Substitutional Se on the O site (site 2 of 2) in a sheet of Co2TeO3Cl2 (1 in 12) was studied in HISS (remark: doubtful), where its electron affinity χ equals 5.20 eV.
Substitutional Sb on the Fe site (next to 8 Fe) in D03 Fe3Ge (1 in 24) was studied in r2SCAN, where its density of states within about 0.4 eV of the Fermi energy equals 0.776 states/eV per atom, its spin polarization near the Fermi level equals -50.12 %, its net magnetic moment of the simulation cell (spin only) equals 55.59 μ_B and its max. atomic spin moment ms equals 2.808 μ_B.
a cubic Ga2Ta3N(0 0 1) slab (space group P4132) (7.0 Å film) was studied in r2SCAN+rVV10, where its surface formation energy equals 2.65 J/m².
Within PBEsol, a neutral Sn vacancy defect in tetragonal SnMnNa2Se4 (space group I-4) (32-atom cell, from the pure elements) is found to have a ΔEf of 2.58 eV.
Within PET-OMat-S (machine-learned potential), monoclinic Ni2Pt5Co2Fe (space group P2/m) is found to have an enthalpy of formation of -0.14 eV atom⁻¹.
Substitutional Li on the Hf site (4-fold site) in tetragonal Hf3Ge2 (space group P4/mbm) (1 in 18) was studied in r2SCAN+rVV10, where its density of states within about 0.4 eV of the Fermi energy equals 0.529 states/eV per atom.
orthorhombic Co5Fe (space group Cmmm) was studied in HSE06, where its calculated energy gap equals 0.00 eV.
A two-dimensional (2D) nanosheet of orthorhombic Sn2Te3 (space group Pnma) (1 layer) was studied in HSE12, where its calculated smallest valence-to-conduction band gap at the same k-point equals 0.691 eV.
orthorhombic SnZnCoO4 (space group Imma) was studied in r2SCAN, where its calculated largest Eg near the Fermi energy equals 0.331 eV and its calculated occupied-unoccupied gap equals 0.331 eV.
Within TM, a two-dimensional (2D) nanosheet of monoclinic GaIn3Se3S (space group Pm) (1 layer) (remark: doubtful) is found to have an electron affinity χ of 4.09 eV.
Within r2SCAN, a tetragonal RhIr2(1 0 0) slab (space group I4/mmm) (5.4 Å film) is found to have a calculated energy gap of 0.00 eV.
Within PET-MAD-S 1.6 (machine-learned potential), a neutral Ga vacancy in Ti3Ga (space group Pm-3n) (32-atom cell, Ga-rich) is found to have a ΔEf of 3.59 eV.
a monoclinic Al7Ga2W2(0 1 0) slab (space group C2/m) (12.2 Å film) was studied in PET-OMat-S (machine-learned potential), where its surface formation energy equals 1.20 J/m².
Within LDA, a (001) slab of CuNb2 (about 9 Å thick, with Cr for the outermost Nb) is found to have a net magnetization of 0.53 μB per atom.
Within SevenNet-l3i5 (machine-learned potential), substitutional S on the C site (next to 6 Ti) in rhombohedral Ti4HfC2N3 (space group R3m) (1 in 8) is found to have a substitution energy of -0.58 eV.
monoclinic HfSe3 (space group P21/m) was studied in optB88-vdW, where its density of states within about 0.4 eV of the Fermi energy equals 0.133 states/eV per atom.